{"compound": "monoclinic molybdenum(IV) selenide (MoSe₂)", "space_group": "No. 12", "system": "under 2 GPa pressure", "method": "optPBE-vdW", "mean atomic volume [Å³/atom]": 20.9}
{"compound": "monoclinic C₇H₃F₂P", "space_group": "No. 11", "method": "rVV10", "mean atomic volume [Å³/atom]": 12.8}
{"compound": "Cu2GeSTe2", "space_group": "Imm2", "method": "PET-OMat-S (machine-learned potential)", "mean atomic volume [Å³/atom]": 24.4}
{"compound": "CdI2-type nickel(IV) oxide", "method": "LDA", "remark": "doubtful: it relaxed to a cell whose proportions differ from the given one's by over 8%", "mean atomic volume [Å³/atom]": 9.0}
{"compound": "orthorhombic NbW₅Mo", "space_group": "No. 42", "system": "+2.25% biaxial strain parallel to (001)", "method": "PBEsol", "mean atomic volume [Å³/atom]": 16.3}
{"compound": "SrCaTi4O10", "space_group": "P1", "method": "rigid-ion Morse (force field)", "mean atomic volume [Å³/atom]": 13.1}
{"compound": "Mn4FeNi3", "space_group": "Pmmm", "method": "SevenNet-0 (machine-learned potential)", "mean atomic volume [Å³/atom]": 12.2}
{"compound": "hexagonal ordered Ta₀.₅Nb₀.₅Pd₃", "space_group": "No. 187", "system": "-1% biaxial strain parallel to (112̄0)", "method": "r2SCAN", "mean atomic volume [Å³/atom]": 15.1}
{"compound": "tetragonal BaCdBiBr", "space_group": "No. 129", "method": "vdW-DF-C09", "mean atomic volume [Å³/atom]": 30.8}
{"compound": "orthorhombic Mg₃HgS₃Se", "space_group": "No. 38", "method": "PBEsol+U", "mean atomic volume [Å³/atom]": 24.1}
{"compound": "monoclinic Ni₅Co₂Ag₄", "space_group": "No. 8", "method": "EAM (force field)", "mean atomic volume [Å³/atom]": 13.6}
{"compound": "monoclinic ordered Sn₀.₅Ge₀.₅Pb₂", "space_group": "No. 8", "method": "r2SCAN", "mean atomic volume [Å³/atom]": 37.3}